Simulation summary

Pt4CeCa3 in I4/mmm by r2SCAN => compression modulus 81 GPa
Cs8Mg3Cd(SeO4)8·24H2O in P-1 by r2SCAN => density 3.03 g/cm³, energy above the convex hull of competing phases -2 meV per atom, crystal binding energy relative to isolated atoms 3.70 eV atom⁻¹